Task: estimate the PBE+D3 result for SrCa3O4 (C2/m) (remark: doubtful).
Answer: CBM effective mass 0.55 m0

Task: estimate the PBE+D3(BJ) result for Hf3SeS5 (P31m).
Answer: CBM effective mass 0.54 m0

Q: What does r2SCAN give for Cd12S10TeSe (P1)?
A: The CBM effective mass is 0.14 m0.

Task: estimate the PBEsol result for ScInAl2O6 (R3) (remark: doubtful).
Answer: CBM effective mass 0.41 m0

Task: estimate the PBEsol+D3(BJ) result for InKTe2 (I4/mcm).
Answer: CBM effective mass 0.28 m0

Q: What does PBEsol give for TiHf2Pb3O9 (P3m1) (remark: doubtful)?
A: The CBM effective mass is 1.35 m0.

Task: estimate the PBE+D3(BJ) result for an ultrathin sheet of antimony selenide (Pnma) (thickness 1 layer).
Answer: CBM effective mass 0.14 m0

Q: What does r²SCAN+rVV10 give for ordered Si1.5Ge1.5N4 (C2)?
A: The CBM effective mass is 0.37 m0.